HSE06 on r2SCAN geometries gives an O atom (bonded to 1 Ga and 2 Zn; 3.81 Å from the defect) at an O vacancy (charge +2; the missing O was bonded to 4 Zn; nearest metals Zn at 2.1 Å, Zn at 2.4 Å, Zn at 2.5 Å, Zn at 2.9 Å and Ga at 3.0 Å) in a-Ga-Zn-O (cation ratio Ga:Zn = 1:2) (remark: such values missed their lab check; a learned potential made the glass; includes a lasting rearrangement of the glass) a ¹⁷O quadrupole coupling C_Q (eQV_zz/h) of 5.44 MHz.

LAK on r2SCAN geometries predicts that an O atom (bonded to 3 In; 2.74 Å from the defect) at an O vacancy holding one H (charge -1; as H on metal; the missing O was bonded to 2 In and 1 Ga; nearest metals Ga at 2.1 Å, Ga at 2.3 Å, In at 2.6 Å, In at 2.8 Å and In at 3.5 Å) in InGaZnO₄ (amorphous) (remark: such values missed their lab check; a learned potential made the glass; it may ionize in a larger cell; metals trap two of the electrons, and in HSE06 such forms are almost never as stable as charge +1) has a ¹⁷O quadrupole coupling C_Q (eQV_zz/h) of 4.65 MHz.

HSE06 on r2SCAN geometries predicts that an O atom (bonded to 2 Ga and 1 Zn; 3.07 Å from the defect) at an O vacancy holding one H (charge +1; as H on metal; the missing O was bonded to 3 Ga; nearest metals Ga at 2.0 Å, Ga at 2.4 Å, Ga at 2.5 Å, Ga at 3.1 Å and Zn at 3.5 Å) in a-Ga-Zn-O (cation ratio Ga:Zn = 5:1) (remark: such values missed their lab check; a learned potential made the glass) has a ¹⁷O quadrupole coupling C_Q (eQV_zz/h) of 5.79 MHz.

HSE06 on r2SCAN geometries predicts that an O atom (bonded to 2 In and 1 Zn at 1.93 to 2.18 Å) in amorphous In-Ga-Zn oxide (In:Ga:Zn = 2:2:1) (defect-free, quenched sample 7) (remark: such values missed their lab check; a learned potential made the glass) has a ¹⁷O quadrupole coupling C_Q (eQV_zz/h) of 4.52 MHz.

LAK on r2SCAN geometries predicts that an O atom (bonded to 2 In and 2 Zn at 1.94 to 2.42 Å) in a-In–Ga–Zn–O with cation ratio In:Ga:Zn = 5:1:6 (non-defective cell, melt-quench realization 3) (remark: such values missed their lab check; a learned potential made the glass) has a ¹⁷O quadrupole coupling C_Q (eQV_zz/h) of -2.56 MHz.

r2SCAN with semicore states gives an O atom (bonded to 4 Zn at 1.91 to 2.00 Å) in a-Ga-Zn-O (cation ratio Ga:Zn = 1:5) (non-defective cell, melt-quench realization 1) (remark: such values missed their lab check; a learned potential made the glass) a ¹⁷O quadrupole coupling C_Q (eQV_zz/h) of 1.40 MHz.

DFT (r2SCAN) predicts that an O atom (bonded to 3 In and 1 Ga; 3.24 Å from the defect) at an O vacancy holding one H (charge -1; as H on metal; the missing O was bonded to 3 In; nearest metals In at 1.7 Å, In at 1.9 Å, In at 2.4 Å, Ga at 3.4 Å and In at 3.4 Å) in a-In-Ga-O (cation ratio In:Ga = 1:1) (remark: such values missed their lab check; a learned potential made the glass; metals trap two of the electrons, and in HSE06 such forms are almost never as stable as charge +1) has a ¹⁷O quadrupole coupling C_Q (eQV_zz/h) of 1.23 MHz and an asymmetry parameter η of the electric field gradient tensor of 0.59.

HSE06 on r2SCAN geometries predicts that an O atom (bonded to 3 In and 1 Zn; 3.10 Å from the defect) at interstitial H (charge -1; as H on metal; nearest metals In at 1.8 Å, Ga at 2.4 Å, In at 2.6 Å, In at 3.2 Å and Zn at 3.4 Å) in a-In–Ga–Zn–O with cation ratio In:Ga:Zn = 2:1:1 (remark: such values missed their lab check; a learned potential made the glass; usually not the lowest form at this charge; includes a lasting rearrangement of the glass) has a ¹⁷O quadrupole coupling C_Q (eQV_zz/h) of 3.02 MHz.

DFT (r2SCAN) gives an O atom (bonded to 3 In; 3.85 Å from the defect) at an O vacancy (charge 0; the missing O was bonded to 3 In; nearest metals In at 1.4 Å, In at 2.1 Å, In at 2.4 Å, In at 3.3 Å and In at 3.3 Å) in a-In-Zn-O (cation ratio In:Zn = 2:1) (remark: such values missed their lab check; a learned potential made the glass) a ¹⁷O quadrupole coupling C_Q (eQV_zz/h) of 5.29 MHz and an asymmetry parameter η of the electric field gradient tensor of 0.29.

LAK on r2SCAN geometries gives an O atom (bonded to 3 In and 1 Ga; 2.78 Å from the defect) at an O vacancy holding one H (charge +1; as H on metal; the missing O was bonded to 3 In and 1 Ga; nearest metals Ga at 1.7 Å, In at 2.2 Å, In at 2.5 Å, Ga at 3.3 Å and In at 3.4 Å) in a-In-Ga-O (cation ratio In:Ga = 3:1) (remark: such values missed their lab check; a learned potential made the glass) a ¹⁷O quadrupole coupling C_Q (eQV_zz/h) of 3.41 MHz.

HSE06 on r2SCAN geometries gives an O atom (bonded to 1 Ga and 2 Zn; 3.21 Å from the defect) at an O vacancy holding two H (charge +2; as one H on metal and a hydroxyl; the missing O was bonded to 1 In, 2 Ga and 1 Zn; nearest metals Zn at 1.8 Å, In at 2.0 Å, Ga at 2.4 Å, Ga at 2.8 Å and Ga at 3.2 Å) in a-In–Ga–Zn–O with cation ratio In:Ga:Zn = 1:2:1 (remark: such values missed their lab check; a learned potential made the glass; includes a lasting rearrangement of the glass) a ¹⁷O quadrupole coupling C_Q (eQV_zz/h) of 5.10 MHz.

LAK on r2SCAN geometries gives an O atom (bonded to 2 In and 1 Ga; 3.22 Å from the defect) at interstitial H (charge -1; as a hydroxyl; nearest metals Ga at 2.4 Å, Zn at 2.6 Å, Zn at 2.8 Å, In at 2.9 Å and Ga at 3.0 Å) in a-In–Ga–Zn–O with cation ratio In:Ga:Zn = 4:2:3 (remark: such values missed their lab check; a learned potential made the glass; metals trap two of the electrons, and in HSE06 such forms are almost never as stable as charge +1) a ¹⁷O quadrupole coupling C_Q (eQV_zz/h) of 4.20 MHz.

DFT (r2SCAN) gives an O atom (bonded to 1 In and 3 Zn; 3.87 Å from the defect) at interstitial H (charge +1; as a hydroxyl; nearest metals Ga at 2.4 Å, Zn at 2.6 Å, In at 2.6 Å, Ga at 3.1 Å and Ga at 3.5 Å) in a-In–Ga–Zn–O with cation ratio In:Ga:Zn = 1:1:4 (remark: such values missed their lab check; a learned potential made the glass; the sign means little, as η is near 1) a ¹⁷O quadrupole coupling C_Q (eQV_zz/h) of -2.44 MHz and an asymmetry parameter η of the electric field gradient tensor of 0.94.

LAK on r2SCAN geometries predicts that an O atom (bonded to 3 Ga; 2.59 Å from the defect) at interstitial H (charge -1; as H on metal; nearest metals In at 1.8 Å, Ga at 2.1 Å, Ga at 3.1 Å, Ga at 3.4 Å and Ga at 3.7 Å) in a-In-Ga-O (cation ratio In:Ga = 1:2) (remark: such values missed their lab check; a learned potential made the glass; usually not the lowest form at this charge) has a ¹⁷O quadrupole coupling C_Q (eQV_zz/h) of 4.92 MHz.

HSE06 on r2SCAN geometries gives an O atom (bonded to 2 In and 2 Zn; 3.08 Å from the defect) at an O vacancy (charge 0; the missing O was bonded to 3 In and 1 Ga; nearest metals Ga at 1.8 Å, In at 2.0 Å, In at 2.4 Å, In at 2.5 Å and Ga at 3.5 Å) in a-In–Ga–Zn–O with cation ratio In:Ga:Zn = 2:1:2 (remark: such values missed their lab check; a learned potential made the glass) a ¹⁷O quadrupole coupling C_Q (eQV_zz/h) of 2.15 MHz.

DFT (r2SCAN) predicts that an O atom (bonded to 2 In and 1 Ga; 3.05 Å from the defect) at an O vacancy holding one H (charge +1; as H on metal; the missing O was bonded to 2 In and 1 Zn; nearest metals In at 1.9 Å, In at 2.2 Å, Zn at 3.0 Å, Ga at 3.2 Å and In at 3.7 Å) in a-In–Ga–Zn–O with cation ratio In:Ga:Zn = 3:1:1 (remark: such values missed their lab check; a learned potential made the glass; includes a lasting rearrangement of the glass) has a ¹⁷O quadrupole coupling C_Q (eQV_zz/h) of 4.05 MHz and an asymmetry parameter η of the electric field gradient tensor of 0.84.

LAK on r2SCAN geometries predicts that an O atom (bonded to 2 In, 1 Ga and 1 Zn; 2.39 Å from the defect) at an O vacancy holding one H (charge +1; as H on metal; the missing O was bonded to 1 In, 1 Ga and 1 Zn; nearest metals Ga at 1.6 Å, In at 2.1 Å, Zn at 2.4 Å, Zn at 3.2 Å and Zn at 3.3 Å) in amorphous In-Ga-Zn oxide (In:Ga:Zn = 1:1:2) (remark: such values missed their lab check; a learned potential made the glass) has a ¹⁷O quadrupole coupling C_Q (eQV_zz/h) of -3.31 MHz.

r2SCAN with semicore states gives an O atom (bonded to 1 In and 3 Zn at 1.97 to 2.10 Å) in amorphous In-Ga-Zn oxide (In:Ga:Zn = 1:3:6) (defect-free, quenched sample 1) (remark: such values missed their lab check; a learned potential made the glass; the sign means little, as η is near 1) a ¹⁷O quadrupole coupling C_Q (eQV_zz/h) of -2.30 MHz.

DFT (r2SCAN) predicts that an O atom (bonded to 2 Ga and 1 Zn; 3.34 Å from the defect) at an O vacancy (charge 0; the missing O was bonded to 2 Ga and 1 Zn; nearest metals Ga at 1.6 Å, Ga at 1.7 Å, Zn at 1.8 Å, Ga at 3.7 Å and Zn at 3.9 Å) in a-In–Ga–Zn–O with cation ratio In:Ga:Zn = 1:3:2 (remark: such values missed their lab check; a learned potential made the glass) has a ¹⁷O quadrupole coupling C_Q (eQV_zz/h) of 5.45 MHz and an asymmetry parameter η of the electric field gradient tensor of 0.69.

LAK on r2SCAN geometries gives an O atom (bonded to 3 Ga and 1 Zn; 3.51 Å from the defect) at an O vacancy (charge +2; the missing O was bonded to 2 Ga and 2 Zn; nearest metals Ga at 1.8 Å, Zn at 2.3 Å, Zn at 2.6 Å, Ga at 2.6 Å and Zn at 3.0 Å) in a-Ga-Zn-O (cation ratio Ga:Zn = 2:1) (remark: such values missed their lab check; a learned potential made the glass; includes a lasting rearrangement of the glass; the sign means little, as η is near 1) a ¹⁷O quadrupole coupling C_Q (eQV_zz/h) of 2.46 MHz.

DFT (r2SCAN) predicts that an O atom (bonded to 3 In and 1 Ga; 3.26 Å from the defect) at an O vacancy (charge +2; the missing O was bonded to 1 In, 1 Ga and 2 Zn; nearest metals Zn at 2.3 Å, In at 2.7 Å, Zn at 2.7 Å, Ga at 2.9 Å and Ga at 3.3 Å) in a-In–Ga–Zn–O with cation ratio In:Ga:Zn = 3:1:2 (remark: such values missed their lab check; a learned potential made the glass) has a ¹⁷O quadrupole coupling C_Q (eQV_zz/h) of 3.51 MHz and an asymmetry parameter η of the electric field gradient tensor of 0.61.

LAK on r2SCAN geometries gives an O atom (bonded to 3 In and 1 Ga; 3.89 Å from the defect) at interstitial H (charge -1; as H on metal; nearest metals In at 1.9 Å, In at 1.9 Å, Zn at 2.7 Å, In at 3.2 Å and In at 3.3 Å) in a-In–Ga–Zn–O with cation ratio In:Ga:Zn = 3:2:1 (remark: such values missed their lab check; a learned potential made the glass; usually not the lowest form at this charge) a ¹⁷O quadrupole coupling C_Q (eQV_zz/h) of -1.20 MHz.

HSE06 on r2SCAN geometries gives an O atom (bonded to 3 In and 1 Zn; 2.93 Å from the defect) at interstitial H (charge -1; as a hydroxyl; nearest metals Zn at 2.4 Å, In at 2.5 Å, In at 2.6 Å, In at 2.9 Å and In at 3.1 Å) in a-In–Ga–Zn–O with cation ratio In:Ga:Zn = 5:1:3 (remark: such values missed their lab check; a learned potential made the glass; it may ionize in a larger cell; metals trap two of the electrons, and in HSE06 such forms are almost never as stable as charge +1; includes a lasting rearrangement of the glass; the sign means little, as η is near 1) a ¹⁷O quadrupole coupling C_Q (eQV_zz/h) of -1.18 MHz.